DFT results

(011) TiAsTe surface (Immm) / r2SCAN+rVV10 / electron work function 4.99 eV
(001) CeTiGe surface (I4/mmm) / r2SCAN / electron work function 2.21 eV
(111) CaAu surface (Cmcm) / r2SCAN / electron work function 3.06 eV
(110) Ti2CuSb3 surface (P-4m2) / r2SCAN / electron work function 4.67 eV
(010) Mg2BiN surface (Cmcm) / r2SCAN / electron work function 4.68 eV
(310) HfTi4N4 surface (I4/m) / r2SCAN / electron work function 3.02 eV
(0001) PbZr4S8 surface (R-3m) / r2SCAN+rVV10 / electron work function 3.61 eV
(201) LaMg4Cu2 surface (P42/mnm) / r2SCAN / electron work function 3.57 eV
(103) ThWSi2 surface (Pnma) / LDA / electron work function 4.11 eV
white tin (Sn), (100) slab / r2SCAN+rVV10 / electron work function 4.24 eV [observed: work function 4.4 eV ((100) face)]
YMg2Cu9 (P63/mmc), (10-10) surface / r2SCAN / electron work function 3.83 eV
(100) MgPdTe surface (F-43m) / r2SCAN / electron work function 4.10 eV